First-principles data

Within HSE12s+SOC, a (001) film of Lu2ZrO5 (about 11 Å thick (on the ordered crystal's own axes)) is found to have an electron affinity of 1.06 eV.
C_Si[0] (4-fold site) in GeSi4C4Sn (No. 8) (30-atom host supercell) was studied in r2SCAN+D3(BJ) (remark: doubtful: the cells may differ in a second way, such as a distortion that only some of them made, so their differences needn't come from the stated change), where its electronic DOS in a window of about ±0.4 eV centered on the Fermi energy equals 0.087 states/eV per atom.
CdPbO3 (No. 148) was studied in PBEsol, where its bulk modulus equals 125 GPa.
Within LDA, V_Ag[0] in Ag2PdO2 (No. 12) (35-atom cell, μi = μi(pure element)) (remark: doubtful: it includes the strain energy of another functional's geometry) is found to have an E_f of 1.13 eV.
Within r²SCAN, the (010) facet of ordered Mg1.5Zn1.5Ga (No. 63) (10.2-Å-thick slab) is found to have an electron work function of 3.74 eV.
The (10-10) facet of Sc2TiB6 (No. 191) (18.5-Å-thick slab) was studied in BLYP, where its electronic DOS in a window of about ±0.2 eV centered on the Fermi energy equals 0.337 states/eV per atom.
The (11-20) surface of Co3PdNi2 (P3m1) (3.8 Å film) was studied in PBEsol, where its electron work function equals 4.65 eV.
Sn_Te in ZnTe (No. 216) (1/16 substitution) was studied in MS0 (remark: doubtful), where its total spin moment per cell equals 0.241 μB and its maximum site-projected spin moment equals 0.047 μB.